Simulation summary

Within r2SCAN+rVV10 shifted to the HSE06 gap, Cs₃InO₃ (C2/m) is found to have an onset of direct absorption at 1 per μm of 3.94 eV, a calculated onset above band gap of 0.26 eV, an onset of direct absorption at 10 per μm of 4.40 eV, a direct absorption at 589 nm of 0.00 per μm and an efficiency of an ideal solar cell 0.5 μm thick by direct absorption of 0.1 %.

Within r²SCAN, Ti₂FeNiIr₂Al₂ (P4̄m2) is found to have a log moment slope with log volume of 5.26 and a hydrostatic bulk modulus of 200 GPa.

Ba3AgGa2 (Cmmm) was studied in r²SCAN, where its reflectance (450 nm) equals 52 %, its reflectance (550 nm) equals 55 %, its reflectance (633 nm) equals 60 % and its reflectance (650 nm) equals 61 %.

Within r2SCAN+U, LiCrF₄ (P2₁/c) is found to have an electron density of states mass of 5.3 m_e, an effective density of conduction states at 300 K of 3e+20 per cm³, a distance to the next conduction band of its spin of 0.61 eV, a hole mass of 17 m_e, a hole density of states mass of 23 m_e and an effective density of valence states at 300 K of 2.8e+21 per cm³.